amorphous Ga-Zn oxide (Ga:Zn = 1:1), O atom (neighbours Ga at 1.86 Å (which has 4 O), Ga at 1.88 Å (3 O), Zn at 1.96 Å (4 O); 3.07 Å from the defect) at an O vacancy (charge +1; the missing O was bonded to 2 Ga and 1 Zn; nearest metals Ga at 1.8 Å, Zn at 2.5 Å, Ga at 2.7 Å, Zn at 3.6 Å and Ga at 3.7 Å)
functional: HSE06 on r2SCAN geometries
remark: not checked against measurements; a learned potential made the glass; this form is never the stable one in HSE06
isotropic component of the ¹⁷O hyperfine tensor: -69.2 MHz
smallest-magnitude principal value of the ¹⁷O hyperfine tensor: -58.0 MHz
oxygen-17 principal hyperfine parameter A of intermediate magnitude: -58.6 MHz
¹⁷O HFC tensor principal value of greatest magnitude: -91.0 MHz

Si–O bond cleavage in Si(OH)3-OSiF3 (a cluster model of SiO2) by F⁻ in aqueous solution, 3 added explicit waters, c(etchant) = 1 mol/L, along the associative path
functional: B3LYP-D4/C-PCM
remark: this method missed its lab check
ΔG at 25 °C from the lower to the upper of the two points defining the ωB97M-V barrier: 33.4 kJ/mol